Computed values

monoclinic Ni4BP in C2/c was studied in DFT (r2SCAN), where its colour CIELAB (L*) equals 77, its colour CIELAB (a*) equals 1, its colour CIELAB (b*) equals 6 and its colour CIELAB (C*) equals 6.
Within DFT (r2SCAN), tetragonal Zn3CuBa2Ge4 in P-4m2 is found to have a colour CIELAB (L*) of 73, a colour CIELAB (a*) of 2, a colour CIELAB (b*) of -5 and a colour CIELAB (C*) of 6.
Within DFT (r2SCAN), tetragonal CoYSi in P4/nmm is found to have a colour CIELAB (L*) of 74, a colour CIELAB (a*) of -2, a colour CIELAB (b*) of 8 and a colour CIELAB (C*) of 9.
YNi4B in P6/mmm was studied in DFT (r2SCAN), where its colour CIELAB (L*) equals 83, its colour CIELAB (a*) equals 0.00, its colour CIELAB (b*) equals 4 and its colour CIELAB (C*) equals 4.